DFT results

TeSe11 (space group C2) (+2.4% biaxial strain in the (001) plane) was studied in PBE+D3(BJ), where its unit cell dimension a equals 14.49 Å, its unit-cell parameter b equals 8.335 Å, its c-axis length equals 5.137 Å, its crystal density equals 5.333 g/cm^3, its mean NN distance equals 2.452 Å and its minimum first-shell distance around Se equals 2.427 Å.

BaSrZr2O6 (space group Cmmm) was studied in LDA (remark: doubtful: it includes the strain energy of another functional's geometry), where its relative energy vs. the Amm2 polymorph equals -4.23 meV per atom.